Simulation summary

Task: estimate the PBE+D3(BJ) result for Si2CGe [Cm] (under uniaxial strain of +2.4% in the [100] direction, other dimensions fixed).
Answer: electronic density of states near the Fermi level (within about 0.4 eV) 0.174 states/eV per atom

Task: estimate the GGA-PBEsol result for LiInO2 [I41/amd] (+1.5% biaxial strain in the (001) plane).
Answer: frequency of the lowest Γ-point optical mode (negative values denote imaginary frequencies) 137.9 1/cm, mean electronic dielectric constant ε_∞ 4.488, n_avg (long-wavelength limit, mean over directions) 2.119 and optical birefringence (extraordinary minus ordinary) -0.026

Task: estimate the GGA-PBE result for TaW6 [I4/mmm].
Answer: E_f -0.1 eV atom⁻¹

Task: estimate the GGA-PBEsol result for HfSiN2 [P-6m2] (remark: doubtful: it includes the strain energy of another functional's geometry).
Answer: E_f -0.6 eV atom⁻¹